First-principles data

GdRh (Pm-3m), (110) surface | r2SCAN (remark: on (110), C next to Gd, H to Gd and Rh) | CH4 dissociation barrier relative to the adsorbed molecule at the r2SCAN level: 0.73 eV | energy barrier for dissociating gaseous CH4 on the surface (r²SCAN): 0.584 eV | r²SCAN transition state energy for dissociative chemisorption of CH4: 0.58 eV
Rh2HfAl (110) surface (Fm-3m) | r2SCAN (remark: on (110), C next to Hf, H to Hf and Rh) | CH4 dissociation barrier relative to the adsorbed molecule at the r2SCAN level: 0.84 eV | energy barrier for dissociating gaseous CH4 on the surface (r²SCAN): 0.568 eV | r²SCAN transition state energy for dissociative chemisorption of CH4: 0.57 eV
Y2Si (021) surface (Cmcm) | r2SCAN (remark: on (021), next to Y) | CH4 dissociation barrier relative to the adsorbed molecule at the r2SCAN level: 0.66 eV | energy barrier for dissociating gaseous CH4 on the surface (r²SCAN): 0.41 eV | DFT-r2SCAN energy of side-by-side CH4 dissociation products: -1.26 eV | r²SCAN transition state energy for dissociative chemisorption of CH4: 0.41 eV
Mg2ZnTe3 (010) surface (Cc) | r2SCAN (remark: on (010), C next to Zn, H to Te and Zn) | CH4 dissociation barrier relative to the adsorbed molecule at the r2SCAN level: 2.16 eV | energy barrier for dissociating gaseous CH4 on the surface (r²SCAN): 1.991 eV | r²SCAN transition state energy for dissociative chemisorption of CH4: 1.99 eV